CaIn₂Ir₄Sn₄, film, in (001) orientation,, approximately 14 Å thick, indexed in the ordered unit cell, with Ge on the outermost Sn sites; DFT-LDA; theoretical bandgap energy 0.0 eV
ordered Mg₃In₀.₅Al₀.₅ (space group P4/mmm), neutral In vacancy (V_In), 32-atom host supercell, chemical potentials taken from the elemental phases; HSE06 hybrid DFT (remark: doubtful: it includes the strain energy of another functional's geometry); ΔE_f 1.2 eV
HfCu₄Zn₄ (space group I4/mmm), In-for-Zn substitution (In_Zn), sublattice concentration 1/12; SevenNet-l3i5 (machine-learned potential); ΔE_sub 0.4 eV
Hf₃Zr₃NbN₈ (space group R-3m), neutral Zr vacancy (V_Zr), 30 atoms per supercell; HSE06 hybrid DFT; DOS within ~0.4 eV of E_F 0.183 states/eV per atom
PtAg₃Zn₄, film, in (110) orientation,, thickness ~8 Å, In replacing the outermost Ag atoms; HSE06 hybrid DFT; DOS within ~0.2 eV of E_F 0.286 states/eV per atom
PdSeI₂(110) surface (space group P-1), film 10.7 angstroms in thickness; r2SCAN meta-GGA; CBM depth below vacuum 5.2 eV
A15 V₃Co, Au-for-Co substitution (Au_Co), sublattice concentration 1/8; DFT (PBEsol); ΔE_sub 0.7 eV
Ti4PtZn (space group P4/mmm), (110) surface, 8.8 Å film; HSE06 hybrid DFT; work function 4.2 eV